DFT results

crystal & space group & system & functional & remark & result \\
\hline
Al3Ga5As7Sb & Pm & neutral arsenic vacancy (site 4 of 7), 32 atoms/cell & GGA-PBEsol & doubtful & cell spin magnetic moment 0.169 Bohr magnetons; largest local spin magnetic moment μ_spin 0.016 Bohr magnetons \\
PdScSi (11-20) surface & P-6m2 & 6.3 Å thick layer & r²SCAN & doubtful: the cells may differ in a second way, such as a distortion that only some of them made, so their differences needn't come from the stated change & work function φ 4.16 eV \\